First-principles data

DFT-PBEsol gives CaMg6Zn6 [P6/mmm] a formation energy per atom of -0.13 eV/atom. DFT (LDA) predicts that Ti3MoCu2 [P4/mmm] (remark: doubtful: it includes the strain energy of another functional's geometry) has a formation energy per atom of -0.11 eV/atom. DFT-PBEsol predicts that Sr4SnSiO8 [#22] has a formation energy per atom of -2.72 eV/atom. DFT-r2SCAN gives LaBiO3 [#62] a formation energy per atom of -2.51 eV/atom.